First-principles data

According to CCSD(T)//ωB97X-D3(BJ), dissociative ionization of gas-phase TaF3(OH) by electron impact to give TaF2(OH)⁺ + F + 2e⁻ (remark: not checked against measurements) has an E_th (thermochemical, 0 K) of 13.21 eV.
At the RPBE-D3//r2SCAN+rVV10 level, SiH3(NMe2) adsorbed on amorphous SiO2 with 4.1 Si-CH3 per nm² (0.69 intact molecules per nm²) (remark: not checked against measurements; one small patch, and a learned potential made the glass) shows an E_ad (negative values indicate attraction to the surface) of -0.53 eV.
According to rev-vdW-DF2//r2SCAN+rVV10, the reaction Hf(NMe2)4 → C8H23HfN4* + H* (by C-H scission; Hf(NMe2)4 = tetrakis(dimethylamido)hafnium) at a full inhibitor layer of benzenethiol (bound by PhSH → C6H5* + S* + ½ H2; 1.9 per nm²), less one molecule per cell, on bare Ru(0001) (1.57 nm² cell) (remark: not checked against measurements) has a ΔE_TS (vs. separated reactants) of -0.84 eV, a ΔE‡ (from the adsorbed state) of 0.48 eV, a ΔE_TS, inhibited minus uninhibited surface, each at its best site of 1.99 eV and an E(adsorbed products) − E(separated reactants) of -1.73 eV.
According to r2SCAN meta-GGA, the non-symmetric 103° GB on (1 3 -3)_1/(2 0 -3)_2 in TiSi2 (Strukturbericht C54) (axes chosen with a < b < c) has a radius of the largest sphere containing no nuclei of 2.11 Å.
According to r2SCAN+rVV10//rev-vdW-DF2, MoF2(ads) on Mo(321) (remark: the same calculation in rev-vdW-DF2 missed its lab check; some starts fell apart, so it may be short-lived) has a formation energy referenced to solid Mo and gas-phase HF and H2 of -2.72 eV.
According to r2SCAN+rVV10, ZrO2 in the tetragonal P42/nmc structure with Ba replacing 3.12% of the cations, charge-balanced by vacancies on 1.56% of the O sites (coherent with the (111) plane of the polar phase at -3% biaxial strain, in its own most stable orientation, one SQS supercell (Zr31BaO63)) (remark: the tetragonal cell is distorted, and is tetragonal only on average) has a mean Born dynamical charge of Ba of 2.85 e, a mean Born dynamical charge of Zr of 5.27 e and a mean Born dynamical charge of O of -2.64 e.
According to LAK on r2SCAN geometries, a Ga atom (bonded to 4 O at 1.79 to 1.90 Å) (the lower in coupling of 2 such) in amorphous InGaZnO4 of low density (5.24 g/cm³) (defect-free, quenched sample 3) (remark: such values missed their lab check; a learned potential made the glass; the sign means little, as η is near 1) has a ⁷¹Ga C_Q of 14.1 MHz.
At the r2SCAN meta-GGA level, the γ-line for a rigid shift of 1/6[11-2] on the (111) plane of AlAs (F-43m, no. 216) (slip between the narrowly spaced planes (glide set), biaxial in-plane strain of −2%) shows a slip vector magnitude of 2.272 Å.
According to B2GP-PLYP-D3(BJ)//ωB97X-D3(BJ), O⁺ fragment ion production via e⁻ + ClNO → NCl + O⁺ + 2e⁻ in the gas phase (remark: not checked against measurements) has an E_th (thermochemical, 0 K) of 18.84 eV.
At the HSE06 ΔSCF on r2SCAN+rVV10 geometries level, a surface O atom (bonded to 2 Hf, and to Hf of the adsorbate; accepting an H bond from O; 0.4 Å below the adsorbate-free surface's top heavy atom) beside the adsorbed product of the step N-H* + Hf(NMe2)4 → N-Hf(NMe2)3* + HNMe2 on monoclinic HfO2(001) after amination, with bridge-bonded NH2 at 3.8 nm⁻² and bridge-bonded OH at 3.8 nm⁻² (coverage 0.95 × 10¹⁴ cm⁻²) (remark: its lab check passed, but had no case like this; the surface is metastable, as it has a lower form; the product may have lower forms) shows an E_B(O 1s) (adsorbate-free surface E_vac = 0, calibrated to one experimental line) of 534.57 eV and an O 1s core-level shift with respect to the substrate line of -0.13 eV.
According to rev-vdW-DF2, P adsorbed on Al-terminated Al3Ta(110) (P coverage 1.4 atoms/nm², lowest-energy site) has a max. host atom displacement of 0.24 Å and a host deformation energy of 0.30 eV.
At the r2SCAN+rVV10//rev-vdW-DF2 level, the reaction SiFI2* → SiI2* + F* on Co/Si-terminated CoSi(100) (remark: not checked against measurements; the slab's lower magnetic state isn't used) shows a reaction energy for separately adsorbed reactants and products of 0.10 eV.
At the r2SCAN ΔSCF on r2SCAN+rVV10 geometries level, an F atom (bonded to Mo; F-Mo 1.85 Å; one of 2 alike) of intact adsorbed MoF6 on TiN(111), with a full layer of O in the places of the next N, and H on one O in three (coverage 1.08 per nm²) (remark: its lab check passed, but had no case like this; an idealized termination; may be in another magnetic state; a bond of the surface opens; a charge-transfer final state, so the main line may lie higher) shows a BE(F 1s) relative to the Fermi edge with single-line experimental calibration of 683.29 eV.
At the PBEsol + Boltzmann transport with a constant mean free path level, YTe3 (Cmcm, no. 63) (relaxed using the r2SCAN functional, a the shortest axis and b the longest) (remark: the same calculation in r2SCAN missed its lab check; without dispersion, so weakly bound layers or chains may lie too far apart; so anisotropic that a polycrystal's value can lie far from the mean; numerically unsure, as it hardly conducts in one direction) shows an apparent carrier concentration from the magnitude of the mean Hall coefficient at 295 K of 2.05 ×10²² cm⁻³.
At the CCSD(T)//ωB97X-D3(BJ) level, gas-phase OsH4 fragmenting into OsH3 and atomic hydrogen (remark: not checked against measurements) shows a bond dissociation energy at 0 K of 2.98 eV.
According to BEEF-vdW on rescaled rev-vdW-DF2 geometries, a single Ta_Ir defect on a site 4.6 Å under the stepped (211) surface of Ir (remark: the same calculation in rev-vdW-DF2 missed its lab check on pure metals) has a substitution energy of Ta for Ir relative to bulk Ta and bulk Ir of -1.98 eV.
At the transition-state theory on HSE06-D3(BJ)//r2SCAN+rVV10 level, the reaction Mo(MeCp)(CO)2(NO) → Mo(MeCp)(CO)(NO)* + CO (Mo(MeCp)(CO)2(NO) = dicarbonyl(methylcyclopentadienyl)(nitrosyl)molybdenum) at a full inhibitor layer of acetylacetone (enol) (bound by Hacac + NH2* → C5H7O2* + NH3; 3.4 per nm²), less one molecule per cell, on amorphous Si3N4 surface with 4.3 NH2 nm⁻² and 4.3 NH nm⁻² (1.16 nm² periodic slab, gas held at 10 Pa) (remark: not checked against measurements; an unconfirmed saddle; its edge-sharing tetrahedra may be unusually reactive; one patch of a glass that a learned potential made; the slab has a lower form; with estimated vibrations) shows a log₁₀ of the net reaction rate per surface site (s⁻¹) at 150 °C, side reactions ignored of -23.6, a log₁₀ of the net reaction rate per surface site (s⁻¹) at 250 °C, side reactions ignored of -19.4 and a log₁₀ of the net reaction rate per surface site (s⁻¹) at 350 °C, side reactions ignored of -16.5.
According to rev-vdW-DF2, the sublimation In2(C6H12NO)2(Me)4(s) → In2(C6H12NO)2(Me)4(g) (C6H12NO has SMILES CC([O-])=NC(C)(C)C) (molecular crystal, space group P-1, hypothetical packing copied from the Al analogue) (remark: this method missed its lab check on differences between like compounds) has a ΔZPE of sublimation of -5.0 kJ/mol.
According to ωB97M(2)//PBE0-D3(BJ), the gas-phase reaction HfCp2I2 → HfCp2I + I (remark: not checked against measurements) has a bond strength as the dissociation enthalpy at T = 298 K of 311.6 kJ/mol.
According to r2SCAN meta-GGA, an O atom (bonded to 4 Zn; 3.01 Å from the defect) at an O vacancy holding one H (charge +1; as H on metal; the missing O was bonded to 2 Ga and 1 Zn; nearest metals Ga at 1.7 Å, Zn at 1.8 Å, Ga at 3.0 Å, Zn at 3.5 Å and Zn at 3.5 Å) in amorphous Ga-Zn oxide (Ga:Zn = 1:5) (remark: not checked against measurements; a learned potential made the glass; includes a lasting rearrangement of the glass; without the cell's charged background, about 0.2 eV higher per unit of positive charge; with the core hole its sign may differ) has an initial-state oxygen 1s core-electron binding energy minus its mean value in the film without defects of 0.16 eV and an initial-state chemical shift of the O 1s XPS binding energy from the same atom's defect-free value of 0.06 eV.
At the r2SCAN on HSE06 geometries level, N on O's site in HfZrO4 (Pc) (polar orthorhombic phase, Hf and Zr in alternate (001) planes, charge +2, spin 1/2, on the O site with 2 Hf and 1 Zr at a mean 2.11 Å, about C1 symmetry, nucleus: Hf with 7 O at 2.07 to 2.28 Å, 3.1 Å from the atom with the most spin) (remark: the isotropic part lacks core polarization) shows a ¹⁷⁷Hf Fermi contact hyperfine interaction of 22.1 MHz and an axial part (A∥ − A_iso)/2 of the ¹⁷⁷Hf hyperfine tensor of 2.37 MHz.
At the r2SCAN+rVV10 on rescaled r2SCAN geometries level, H interstitial migration in PtAl2 (Fm-3m, no. 225) (remark: not checked against measurements) shows an E_m (3D diffusion, without ZPE) of 0.24 eV.
According to HSE06-D3//r2SCAN+rVV10, HCl adsorbed on hydroxylated monoclinic ZrO2(-111) with 4.5 × 10¹⁴ bridging OH per cm² (coverage 0.75 per nm², reacted: split into Cl (on Zr) and H (on O), 1 Cl-H bond opened) (remark: not checked against measurements) has an adsorption energy with surface reaction, referenced to the gas-phase molecule (exothermic negative) of -1.96 eV.
At the PBE0-D3(BJ) level, the gas-phase reaction Li(OEt) → Li + OEt (remark: not checked against measurements) shows a bond strength as the dissociation enthalpy at T = 298 K of 345.6 kJ/mol and a ΔrS(298 K, 1 bar) of 125 J/(mol K).
According to rev-vdW-DF2, the reaction H2* → 2 H* on Si-terminated ZrSi2(021) (axes c < a < b) (remark: not checked against measurements) has a reaction energy for separately adsorbed reactants and products of -0.97 eV.
According to ωB97M-V//ωB97X-D3(BJ), the gas-phase dissociative electron attachment e⁻ + InH2(SiMe3) → InH2⁻ + SiMe3 (remark: not checked against measurements) has an E_th (thermochemical, 0 K) of 1.37 eV.
According to r2SCAN meta-GGA, a freestanding [010]-oriented nanowire, 0.45 nm in diameter, of TiSi (Pnma, no. 62) (4 atoms per unit cell, composition Ti2Si2) (remark: this method missed its lab check on elements' work functions; magnetic here, unlike the bulk, perhaps spuriously) has a work function Φ of 3.74 eV.
According to ωB97M-V//r2SCAN+rVV10, the reaction O-[C3H9Si]* + AlMe2(OiPr) → O-AlMe(OiPr)* + [C3H9Si]Me (AlMe2(OiPr) = isopropoxodimethylaluminium) at a full inhibitor layer of (dimethylamino)trimethylsilane (bound by SiMe3(NMe2) + H* → SiC3H9* + C2H7N; 2.7 per nm²) on amorphous Al2O3 with 7.2 OH/nm² (cell footprint 1.11 nm²) (remark: not checked against measurements; one patch of a glass that a learned potential made; the slab has a lower form) has a ΔE_TS (vs. separated reactants) of 0.07 eV, a ΔE‡ (from the adsorbed state) of 1.51 eV, an E(adsorbed products) − E(separated reactants) of -0.77 eV and a reaction energy to the fully separated products, referenced to the separated reactants of -0.42 eV.
According to r2SCAN meta-GGA, a native C interstitial (C_i) in 4H-SiC (4H polytype, charge -1, Cs symmetry, local vibrational mode: the 4th highest of 4, in a phonon gap) (remark: its lab check passed, but had no case like this) has a harmonic vibrational frequency shift on substituting ¹³C for the defect's ¹²C of -6.2 cm-1.
At the r2SCAN-D4//ωB97X-D3(BJ) level, the gas-phase dissociative electron attachment e⁻ + Se(iPr)Cl → Se(iPr)⁻ + Cl (remark: not checked against measurements) shows an E_th (thermochemical, 0 K) of 0.91 eV.
At the DFT-LDA level, perovskite LaAlO3 ((111) film at 0% biaxial strain, space group Imma) (remark: not checked against measurements) shows an energy cost of straining the stress-free cell of 0.1 meV per formula unit and an average in-plane stress (tensile positive) of 0.3 GPa.
According to PBE0-D3(BJ)//ωB97X-D3(BJ), dissociative ionization of gas-phase AsI3 by electron impact to give AsI2⁺ + I + 2e⁻ (remark: not checked against measurements) has an E_th (thermochemical, 0 K) of 9.97 eV.